Compound & Space group & System & Theory & Remark & Net spin moment of the cell [μB] & Largest spin moment on one atom [μB] \\
\hline
Si2GeSn & P3m1 & neutral Ge vacancy (next to 1 Si and 3 Sn), 36-atom cell & DFT (PBEsol) & doubtful & 0.364 & 0.030 \\
In3Ga2N5 & Cm & neutral In vacancy (site 3 of 3), 30-atom cell & DFT (PBEsol) & doubtful: the moment doesn't fit the electron count, so bands are partly filled on this k-mesh & 2.75 & 0.459 \\